With r2SCAN, we obtain for HfNbS (Pnma) a magnetization M of 0.00 μB/atom.